First-principles data

With r²SCAN, we obtain for MgFeAg2 [Pmma, no. 51] an enthalpy of formation of -0.05 eV atom⁻¹.

With r²SCAN, we obtain for Ho3Ta5Os8 [Pm-3m, no. 221] an enthalpy of formation of -0.31 eV atom⁻¹.

Calculations on SrRu2SiBi2 [P4/nmm, no. 129] with r²SCAN yield an enthalpy of formation of -0.42 eV atom⁻¹.

With r2SCAN+U, we obtain for Li6Mn2O5F3 [Cc] an enthalpy of formation of -2.50 eV atom⁻¹.

Calculations on DyMn2Si2 [I4/mmm, no. 139] with r²SCAN yield an enthalpy of formation of -0.64 eV atom⁻¹.

With r²SCAN, we obtain for Mn5Al2Si3 [P4/mmm] an enthalpy of formation of -0.24 eV atom⁻¹.

With r²SCAN, we obtain for CaIrO3F [Pbcn] an enthalpy of formation of -2.09 eV atom⁻¹.

Calculations on TiSnWO7 [P21/c, no. 14] with r2SCAN+rVV10 yield an enthalpy of formation of -2.48 eV atom⁻¹.